Computed values

| Compound | Symmetry | System | Functional | Remark | Shortest F-N interatomic distance [Å] | Shortest F-Ta interatomic distance [Å] | Shortest F-Ti interatomic distance [Å] | F offset from the closest perfect-lattice Ti position (a vacancy) [Å] |
|---|---|---|---|---|---|---|---|---|
| N2TaTi | I4_1/amd, #141 | F bound to the Ta vacancy, F coordinated by 6 N + 2 Ta + 1 Ti, one Ti relocated to an Ta site | r²SCAN | the real crystal is probably full of vacancies, unlike this ideal one | 2.16 | 2.16 | 2.19 | 0.90 |